Computed values

the MnNiGe(210) surface (F4̄3m) was studied in DFT-r2SCAN, where its work function Φ equals 4.42 eV. Within r2SCAN+rVV10, TlPb2SbO4 (Pmn21) is found to have a mean atomic volume of 19.2 A^3/atom. TmY₃Se₃S₃ (I2₁3) was studied in DFT-r2SCAN, where its density ρ equals 4.74 g cm⁻³ and its ΔE vs. competing phases equals 21 meV per atom. Within DFT-r2SCAN, Ti₄GaB₆ (Cmmm) is found to have a density ρ of 5.07 g cm⁻³, a ΔE vs. competing phases of 55 meV per atom, a cohesive energy (E_coh) of 6.29 eV per atom and a density of states at the Fermi energy of 0.26 per eV per atom.